| Crystal | Symmetry | lab value | Theory | Remark | E_f [eV atom⁻¹] |
|---|---|---|---|---|---|
| TaWC2 | No. 166 | - | GGA-PBEsol | doubtful: it includes the strain energy of another functional's geometry | -0.2 |
| ZrSiGe2 | No. 160 | - | GGA-PBEsol | - | 0.3 |
| BaCrSb2 | No. 139 | - | SevenNet-l3i5 (machine-learned potential) | doubtful: it relaxed to a cell whose proportions differ from the given one's by over 8% | -0.4 |
| InAl4BN6 | No. 156 | - | DFT-LDA | - | -1.2 |
| HfMoN2 | No. 187 | - | GGA-PBEsol | - | -1.1 |
| ordered CsPbCl1.5Br1.5 | No. 25 | - | revPBE | doubtful: it includes the strain energy of another functional's geometry | -1.6 |
| La3ScO6 | No. 6 | - | r²SCAN | - | -3.8 |
| MgCdSnO3 | P3m1 | - | GGA-PBEsol | - | -1.5 |
| RbAu3O2 | No. 164 | - | MS2 | doubtful: it includes the strain energy of another functional's geometry | -0.2 |
| zinc dichloride (ZnCl2) | No. 58 | ZnCl2 (phase not stated): formation enthalpy = -415 kJ/mol (298 K) | rSCAN | doubtful: it includes the strain energy of another functional's geometry | -1.3 |
| CaCuO2 | P4/mmm | - | WC | - | -2.0 |
| VNbSe4 | No. 187 | - | MACE-MPA-0 (machine-learned potential) | doubtful: it includes the strain energy of another functional's geometry | -0.7 |